With transition-state theory on ωB97M-V//r²SCAN+rVV10 with a CCSD(T) cluster correction, we obtain for the etch step (*Si)2(*SiF)SiF + HF(g) → (*Si)(*SiF)SiF2 + *SiH (HF breaking the Si-Si back bond) on Si(100)-(2×1):F with one F on each dimer atom (lateral cell area of 1.18 nm²) (remark: r2SCAN+rVV10 missed its lab check on barriers) a log10 of the rate of crossing the barrier in s⁻¹ (from the gas at 1 Torr, per free site, 25 °C) of -21.2, a log10 of the rate of crossing the barrier in s⁻¹ (from the gas at 1 Torr, per free site, 250 °C) of -10.8, a log10 of the rate of crossing the barrier in s⁻¹ (from the gas at 1 Torr, per free site, 600 °C) of -5.2, a log10 of the rate constant of crossing the barrier in s⁻¹ (from the adsorbed state, 25 °C) of -17.3, a log10 of the rate constant of crossing the barrier in s⁻¹ (from the adsorbed state, 250 °C) of -4.7 and a log10 of the rate constant of crossing the barrier in s⁻¹ (from the adsorbed state, 600 °C) of 2.1. With transition-state theory on RPBE//r²SCAN+rVV10, we obtain for the etch step (*Ge)(*GeCl)(*Si)SiCl + Cl2(g) → (*Ge)(*Si)SiCl2 + *GeCl2 (Cl2 breaking the Si-Ge dimer bond) on Si0.5Ge0.5(100)-(2×1), with one Cl on each dimer atom (1.22 nm² cell) (remark: r2SCAN+rVV10 missed its lab check on barriers; a lower path may exist; one random arrangement of the alloy) a log10 of the rate of crossing the barrier in s⁻¹ (from the gas at 1 Torr, per free site, 25 °C) of -31.1, a log10 of the rate of crossing the barrier in s⁻¹ (from the gas at 1 Torr, per free site, 250 °C) of -16.9 and a log10 of the rate of crossing the barrier in s⁻¹ (from the gas at 1 Torr, per free site, 600 °C) of -9.1. Calculations on the etch step (*O)3Si(OH) + H2O(g) → (*O)2Si(OH)2 + *OH (H2O breaking the Si-O back bond, with a neighbouring group of the surface as the proton's relay) on amorphous SiO2 with 1.4 free OH per nm² (at the Si that starts bonded to O at 1.62, O at 1.64, O at 1.64 and O at 1.66 Å, whose 1.64 Å bond breaks, 1.45 nm² cell) with transition-state theory on r²SCAN+rVV10 (remark: this method missed its lab check on barriers; a higher saddle may lie on the way; one patch of a glass that a learned potential made; one site of one small amorphous model; other bonds change too; the surface is metastable, as it has a lower form) yield a log10 of the rate of crossing the barrier in s⁻¹ (from the gas at 1 Torr, per free site, 250 °C) of -8.7, a log10 of the rate of crossing the barrier in s⁻¹ (from the gas at 1 Torr, per free site, 600 °C) of -4.8, a log10 of the rate constant of crossing the barrier in s⁻¹ (from the adsorbed state, 25 °C) of -21.7, a log10 of the rate constant of crossing the barrier in s⁻¹ (from the adsorbed state, 250 °C) of -7.3 and a log10 of the rate constant of crossing the barrier in s⁻¹ (from the adsorbed state, 600 °C) of 0.3. Calculations on the reaction H2(g) + F* → H* + HF(g) (exchange with a surface group; the two bonds swap partners) at a surface Ge atom on fluorine-terminated Ge(111) surface (1.25 nm² slab cell) with transition-state theory on r²SCAN+rVV10 (remark: not checked against measurements) yield a log10 of the rate of crossing the barrier in s⁻¹ (from the gas at 1 Torr, per free site, 300 °C) of -9.6, a log10 of the rate of crossing the barrier in s⁻¹ (from the gas at 1 Torr, per free site, 400 °C) of -7.6 and a log10 of the rate of crossing the barrier in s⁻¹ (from the gas at 1 Torr, per free site, 500 °C) of -6.1.